Computed values

PBE predicts that rhombohedral TiHfCN [No. 160] has a lattice constant a of 3.154 Å, a lattice constant c of 15.40 Å, a density of 9.477 g/cm³ and a mean distance to the nearest neighbour of 2.208 Å.

PBE predicts that tetragonal Nb₄FeP [No. 124] has a lattice constant a of 6.119 Å and a lattice constant c of 5.115 Å.

PBEsol predicts that ZrTiO4 [Cmmm] (+0.5% biaxial strain in the (001) plane) has a lattice constant a of 6.674 Å, a lattice constant b of 6.740 Å, a lattice constant c of 3.097 Å, a density of 4.841 g/cm³, a mean distance to the nearest neighbour of 1.991 Å and a shortest distance from Ti to its first shell of neighbours of 1.963 Å. When unstrained ZrTiO4 (orthorhombic, Pbcn) is measured, the density is 5.15 g/cm³ (theoretical density from unit cell).

PBEsol predicts that tetragonal CaPbSn₂O₆ [No. 123] (at 5 GPa) has a lattice constant a of 4.008 Å, a lattice constant c of 8.018 Å, a density of 7.488 g/cm³, a mean distance to the nearest neighbour of 2.162 Å, a shortest distance from Ca to its first shell of neighbours of 2.783 Å and a longest distance from Ca to its first shell of neighbours of 2.834 Å.